Simulation summary

Q: What does SevenNet-0 (machine-learned potential) give for L12 TaRh3 [Pm-3m]?
A: The ΔE_f is -0.6 eV/atom.

Task: estimate the r²SCAN result for tetragonal BaMgBiH [P4/nmm].
Answer: ΔE_f -0.8 eV/atom